Computed values

Within Boltzmann equation in PET-MAD, on a structure that the potential relaxed and DFT didn't, monoclinic RuAsTe (P21/c) (temperature: 300) is found to have a directionally averaged lattice contribution to the thermal conductivity at 300 K (MLFF + BTE) of 20.01 W/m·K, a κph at 300 K along the most thermally conductive direction, from the BTE using a machine learning potential (MLP) of 20.68 W/m·K, a smallest principal value of the MLIP-based BTE lattice thermal conductivity tensor at 300 K of 18.98 W/m·K, a lattice thermal conductivity anisotropy ratio κ_max/κ_min at 300 K (BTE, machine-learned potential) of 1.09, a κL,avg (300 K, isotopically pure, BTE, MLIP) of 21.66 W/m·K and a mean relative phonon linewidth at 300 K (BTE, machine-learning potential) of 0.3 %. Within Boltzmann equation in PET-MAD, on a structure that the potential relaxed and DFT didn't, tetragonal K3Sr2As3 (I4cm) (temperature: 300) is found to have a directionally averaged lattice contribution to the thermal conductivity at 300 K (MLFF + BTE) of 1.06 W/m·K, a κph at 300 K along the most thermally conductive direction, from the BTE using a machine learning potential (MLP) of 1.26 W/m·K, a smallest principal value of the MLIP-based BTE lattice thermal conductivity tensor at 300 K of 0.67 W/m·K, a lattice thermal conductivity anisotropy ratio κ_max/κ_min at 300 K (BTE, machine-learned potential) of 1.87, a κL,avg (300 K, isotopically pure, BTE, MLIP) of 1.06 W/m·K and a mean relative phonon linewidth at 300 K (BTE, machine-learning potential) of 2.4 %. CsAgHg3O4 (P-421m) (temperature: 300) was studied in Boltzmann equation in PET-MAD, on a structure that the potential relaxed and DFT didn't, where its directionally averaged lattice contribution to the thermal conductivity at 300 K (MLFF + BTE) equals 0.32 W/m·K, its κph at 300 K along the most thermally conductive direction, from the BTE using a machine learning potential (MLP) equals 0.34 W/m·K, its smallest principal value of the MLIP-based BTE lattice thermal conductivity tensor at 300 K equals 0.32 W/m·K, its lattice thermal conductivity anisotropy ratio κ_max/κ_min at 300 K (BTE, machine-learned potential) equals 1.06, its κL,avg (300 K, isotopically pure, BTE, MLIP) equals 0.32 W/m·K and its mean relative phonon linewidth at 300 K (BTE, machine-learning potential) equals 5.8 %. trigonal PdPt2S6 (P3m1) (temperature: 300) was studied in Boltzmann equation in PET-MAD, on a structure that the potential relaxed and DFT didn't, where its directionally averaged lattice contribution to the thermal conductivity at 300 K (MLFF + BTE) equals 95.68 W/m·K, its κph at 300 K along the most thermally conductive direction, from the BTE using a machine learning potential (MLP) equals 142.94 W/m·K, its smallest principal value of the MLIP-based BTE lattice thermal conductivity tensor at 300 K equals 1.17 W/m·K, its lattice thermal conductivity anisotropy ratio κ_max/κ_min at 300 K (BTE, machine-learned potential) equals 122.49, its κL,avg (300 K, isotopically pure, BTE, MLIP) equals 104.0 W/m·K and its mean relative phonon linewidth at 300 K (BTE, machine-learning potential) equals 0.3 %. Within Boltzmann equation in PET-MAD, on a structure that the potential relaxed and DFT didn't, orthorhombic BaLuCuS3 (Cmcm) (temperature: 300) is found to have a directionally averaged lattice contribution to the thermal conductivity at 300 K (MLFF + BTE) of 3.17 W/m·K, a κph at 300 K along the most thermally conductive direction, from the BTE using a machine learning potential (MLP) of 4.67 W/m·K, a smallest principal value of the MLIP-based BTE lattice thermal conductivity tensor at 300 K of 2.12 W/m·K, a lattice thermal conductivity anisotropy ratio κ_max/κ_min at 300 K (BTE, machine-learned potential) of 2.20, a κL,avg (300 K, isotopically pure, BTE, MLIP) of 3.20 W/m·K and a mean relative phonon linewidth at 300 K (BTE, machine-learning potential) of 1.7 %. orthorhombic AgNdTe2 (P21212) (temperature: 300) was studied in Boltzmann equation in PET-OMat, on a structure that the potential relaxed and DFT didn't, where its directionally averaged lattice contribution to the thermal conductivity at 300 K (MLFF + BTE) equals 0.56 W/m·K, its κph at 300 K along the most thermally conductive direction, from the BTE using a machine learning potential (MLP) equals 0.59 W/m·K, its smallest principal value of the MLIP-based BTE lattice thermal conductivity tensor at 300 K equals 0.54 W/m·K, its lattice thermal conductivity anisotropy ratio κ_max/κ_min at 300 K (BTE, machine-learned potential) equals 1.10, its κL,avg (300 K, isotopically pure, BTE, MLIP) equals 0.56 W/m·K and its mean relative phonon linewidth at 300 K (BTE, machine-learning potential) equals 6.8 %. tetragonal lanthanum oxychloride (LaOCl) (P4/nmm) (temperature: 300) was studied in Boltzmann equation in PET-MAD, on a structure that the potential relaxed and DFT didn't, where its directionally averaged lattice contribution to the thermal conductivity at 300 K (MLFF + BTE) equals 5.99 W/m·K, its κph at 300 K along the most thermally conductive direction, from the BTE using a machine learning potential (MLP) equals 8.04 W/m·K, its smallest principal value of the MLIP-based BTE lattice thermal conductivity tensor at 300 K equals 1.90 W/m·K, its lattice thermal conductivity anisotropy ratio κ_max/κ_min at 300 K (BTE, machine-learned potential) equals 4.22, its κL,avg (300 K, isotopically pure, BTE, MLIP) equals 6.05 W/m·K and its mean relative phonon linewidth at 300 K (BTE, machine-learning potential) equals 1.7 %. Ba2UO5 (C2/c) (temperature: 300) was studied in Boltzmann equation in PET-OMat, on a structure that the potential relaxed and DFT didn't, where its directionally averaged lattice contribution to the thermal conductivity at 300 K (MLFF + BTE) equals 2.77 W/m·K, its κph at 300 K along the most thermally conductive direction, from the BTE using a machine learning potential (MLP) equals 3.19 W/m·K, its smallest principal value of the MLIP-based BTE lattice thermal conductivity tensor at 300 K equals 2.49 W/m·K, its lattice thermal conductivity anisotropy ratio κ_max/κ_min at 300 K (BTE, machine-learned potential) equals 1.28, its κL,avg (300 K, isotopically pure, BTE, MLIP) equals 2.77 W/m·K and its mean relative phonon linewidth at 300 K (BTE, machine-learning potential) equals 3.7 %. CsSrBiO3 (P63mc) (temperature: 300) was studied in Boltzmann equation in PET-MAD, on a structure that the potential relaxed and DFT didn't, where its directionally averaged lattice contribution to the thermal conductivity at 300 K (MLFF + BTE) equals 1.92 W/m·K, its κph at 300 K along the most thermally conductive direction, from the BTE using a machine learning potential (MLP) equals 2.61 W/m·K, its smallest principal value of the MLIP-based BTE lattice thermal conductivity tensor at 300 K equals 1.58 W/m·K, its lattice thermal conductivity anisotropy ratio κ_max/κ_min at 300 K (BTE, machine-learned potential) equals 1.65, its κL,avg (300 K, isotopically pure, BTE, MLIP) equals 1.93 W/m·K and its mean relative phonon linewidth at 300 K (BTE, machine-learning potential) equals 4.1 %. monoclinic Tl2Cu2Sn3Se8 (C2/m) (temperature: 300) was studied in Boltzmann equation in PET-MAD, on a structure that the potential relaxed and DFT didn't, where its directionally averaged lattice contribution to the thermal conductivity at 300 K (MLFF + BTE) equals 0.60 W/m·K, its κph at 300 K along the most thermally conductive direction, from the BTE using a machine learning potential (MLP) equals 0.88 W/m·K, its lattice thermal conductivity anisotropy ratio κ_max/κ_min at 300 K (BTE, machine-learned potential) equals 4.11, its κL,avg (300 K, isotopically pure, BTE, MLIP) equals 0.60 W/m·K, its mean relative phonon linewidth at 300 K (BTE, machine-learning potential) equals 4.5 % and its four-phonon scattering fraction for heat-carrying phonons at 300 K (BTE, MLIP) equals 14 %. rhombohedral SrLa2O4 (R-3m) (temperature: 300) was studied in Boltzmann equation in PET-MAD, on a structure that the potential relaxed and DFT didn't, where its directionally averaged lattice contribution to the thermal conductivity at 300 K (MLFF + BTE) equals 3.93 W/m·K, its κph at 300 K along the most thermally conductive direction, from the BTE using a machine learning potential (MLP) equals 4.41 W/m·K, its smallest principal value of the MLIP-based BTE lattice thermal conductivity tensor at 300 K equals 2.97 W/m·K, its lattice thermal conductivity anisotropy ratio κ_max/κ_min at 300 K (BTE, machine-learned potential) equals 1.49, its κL,avg (300 K, isotopically pure, BTE, MLIP) equals 3.93 W/m·K and its mean relative phonon linewidth at 300 K (BTE, machine-learning potential) equals 3.6 %. Within Boltzmann equation in PET-MAD, on a structure that the potential relaxed and DFT didn't, rhombohedral ordered NaNbTe0.5S1.5 (R3m) (temperature: 300) is found to have a directionally averaged lattice contribution to the thermal conductivity at 300 K (MLFF + BTE) of 7.47 W/m·K, a κL,avg (300 K, isotopically pure, BTE, MLIP) of 7.59 W/m·K, a mean relative phonon linewidth at 300 K (BTE, machine-learning potential) of 1.0 %, a MLIP-BTE fraction of phonon thermal conductivity arising from intermode tunneling at 300 K of 2 %, a four-phonon scattering fraction for heat-carrying phonons at 300 K (BTE, MLIP) of 9 % and a Λ50 at 300 K (phonon BTE, MLIP) of 28.8 nm. trigonal KLa2PaO6 (P-3m1) (temperature: 300) was studied in Boltzmann equation in PET-MAD, on a structure that the potential relaxed and DFT didn't, where its directionally averaged lattice contribution to the thermal conductivity at 300 K (MLFF + BTE) equals 3.54 W/m·K, its κph at 300 K along the most thermally conductive direction, from the BTE using a machine learning potential (MLP) equals 4.60 W/m·K, its smallest principal value of the MLIP-based BTE lattice thermal conductivity tensor at 300 K equals 1.42 W/m·K, its lattice thermal conductivity anisotropy ratio κ_max/κ_min at 300 K (BTE, machine-learned potential) equals 3.24, its κL,avg (300 K, isotopically pure, BTE, MLIP) equals 3.55 W/m·K and its mean relative phonon linewidth at 300 K (BTE, machine-learning potential) equals 3.4 %. Within Boltzmann equation in PET-MAD (on a structure that the potential relaxed and DFT didn't), monoclinic SrSiS2 (P21/m) (temperature: 300) is found to have a directionally averaged lattice contribution to the thermal conductivity at 300 K (MLFF + BTE) of 5.60 W/m·K, a κph at 300 K along the most thermally conductive direction, from the BTE using a machine learning potential (MLP) of 8.30 W/m·K, a smallest principal value of the MLIP-based BTE lattice thermal conductivity tensor at 300 K of 2.40 W/m·K, a lattice thermal conductivity anisotropy ratio κ_max/κ_min at 300 K (BTE, machine-learned potential) of 3.51, a κL,avg (300 K, isotopically pure, BTE, MLIP) of 5.60 W/m·K and a mean relative phonon linewidth at 300 K (BTE, machine-learning potential) of 1.3 %. RbZnSb2 (P21/c) (temperature: 300) was studied in Boltzmann equation in PET-MAD, on a structure that the potential relaxed and DFT didn't, where its directionally averaged lattice contribution to the thermal conductivity at 300 K (MLFF + BTE) equals 0.41 W/m·K, its κph at 300 K along the most thermally conductive direction, from the BTE using a machine learning potential (MLP) equals 0.64 W/m·K, its smallest principal value of the MLIP-based BTE lattice thermal conductivity tensor at 300 K equals 0.24 W/m·K, its lattice thermal conductivity anisotropy ratio κ_max/κ_min at 300 K (BTE, machine-learned potential) equals 2.67, its κL,avg (300 K, isotopically pure, BTE, MLIP) equals 0.41 W/m·K and its mean relative phonon linewidth at 300 K (BTE, machine-learning potential) equals 4.0 %. tetragonal beryllium chromate (BeCrO4) (I-4) (temperature: 300) was studied in Boltzmann equation in PET-OMat, on a structure that the potential relaxed and DFT didn't, where its directionally averaged lattice contribution to the thermal conductivity at 300 K (MLFF + BTE) equals 4.15 W/m·K, its κph at 300 K along the most thermally conductive direction, from the BTE using a machine learning potential (MLP) equals 4.33 W/m·K, its smallest principal value of the MLIP-based BTE lattice thermal conductivity tensor at 300 K equals 3.78 W/m·K, its lattice thermal conductivity anisotropy ratio κ_max/κ_min at 300 K (BTE, machine-learned potential) equals 1.15, its κL,avg (300 K, isotopically pure, BTE, MLIP) equals 4.15 W/m·K and its mean relative phonon linewidth at 300 K (BTE, machine-learning potential) equals 3.7 %.